Computed values

formula  symmetry  system  functional  remark  result  observed
GeSi2O6  C2/c  -  HSE06  -  theoretical band gap 6.8 eV  -
Mg6Hf2N6ClF  Fm-3m  -  r²SCAN  without LO-TO splitting  highest zone-center phonon frequency 736 cm-1  -
Mg5TaN4  P2/c  -  PBEsol  -  volume 13 Å³/atom  -
cubic Lu2O3  -  -  r²SCAN  -  formation energy -3.9 eV/atom  formation enthalpy = -448.9 kcal/mol (body-centred cubic, 298.15 K)
BiThNSe2  P4/nmm  (001) surface  r²SCAN  -  surface energy 0.1 J/m2  -
NiHf2S4  Fd-3m  -  r²SCAN  -  volume 19 Å³/atom  -
CsPrS2  R-3m  -  r²SCAN  -  electronic permittivity by r2SCAN 4.65  -
Mg2MnCu3Sb3  Imm2  double counting: following, bands: r2scan, kelvin: 600  r2SCAN+DMFT at 600 K with no U on the anions, paramagnetic, with an assumed rate for phonons  with mostly assumed scattering  paramagnet's resistivity at 600 K by DMFT 331 μΩ cm; paramagnet's Seebeck coefficient at 600 K by DMFT 10 μV/K  -
LaPtIr2O6  Cmmm  -  r²SCAN  -  volume 12 Å³/atom  -
ordered W0.5Mo0.5O2  Cmmm  temperature: 100  Boltzmann equation in r2SCAN+U  without scattering by spins  mean lattice thermal conductivity at 100 K by the Boltzmann equation in r2SCAN+U 200.41 W/(m K); lattice thermal conductivity in its worst direction at 100 K by the Boltzmann equation in r2SCAN+U 119.27 W/(m K); ratio of the best direction's lattice thermal conductivity to the worst's at 100 K by the Boltzmann equation in r2SCAN+U 2.88  -
WC-type RuB  -  -  r²SCAN  -  shear modulus 193 GPa; Young's modulus 483 GPa  -
AgHgCdInS4  I-4  -  r2SCAN+rVV10  -  volume 25 Å³/atom  -
Mg2Ge3O8  C2/m  -  r²SCAN  -  bulk modulus 161 GPa  -
AgBiS2  C2/c  -  r²SCAN  -  shear modulus 10 GPa; Young's modulus 28 GPa  -
NaB12  I-42m  -  r²SCAN  -  bulk modulus 197 GPa  -
Rb2Zn2Sb2I  I4/mmm  (105) surface plane  r²SCAN  -  work function 3.7 eV  -
La3Sn  Pm-3m  -  r2SCAN+rVV10  the magnetic order is undecided  net magnetic moment 0.2 μB/atom  -
Pd4Au4Sb  I4/mmm  spin-orbit: if heavy  the Boltzmann equation for a metal (r2SCAN, scaled by Ziman's formula, with PBEsol's spin-orbit correction)  -  phonon-limited resistivity at 77 K by Ziman's formula in r2SCAN, with any correction for spin-orbit coupling 3.87 μΩ cm  -
CdVO3  Cmcm  -  r2SCAN+U  -  formation energy -2.0 eV/atom  -
KHf3Ni2CuSn2Sb2  R3m  temperature: 300  Boltzmann equation in PET-MAD, on a structure that the potential relaxed and DFT didn't  -  share of the lattice thermal conductivity that is tunnelling between modes at 300 K by the Boltzmann equation in a learned potential 3.60 %; share of the heat-carrying phonons' scattering that is by four-phonon collisions at 300 K by the Boltzmann equation in a learned potential 7.0 %; free path beyond which half of the heat is carried at 300 K by the Boltzmann equation in a learned potential 29.1 nm; lattice thermal conductivity along a at 300 K by the Boltzmann equation in a learned potential 3.90 W/(m K); lattice thermal conductivity along b at 300 K by the Boltzmann equation in a learned potential 3.90 W/(m K); lattice thermal conductivity along c at 300 K by the Boltzmann equation in a learned potential 0.57 W/(m K)  -
BaZnGa  P-6m2  -  r²SCAN  the magnetic order is undecided  net magnetic moment 0.1 μB/atom  -
NpWO6  Pc  -  r2SCAN+U, with HSE06's ε∞  -  highest vibration at Γ, with the longitudinal shift 1020 cm⁻¹; largest principal refractive index 2.32  -
Cs3MoO4  P21/m  temperature: 300  Boltzmann equation in r2SCAN+U  -  mean width of the phonons, as a share of their frequency, at 300 K by the Boltzmann equation in r2SCAN+U 22.16 %  -
CuAu2Zn3  P4/mmm  -  r²SCAN  -  net magnetic moment 0.0 μB/atom  -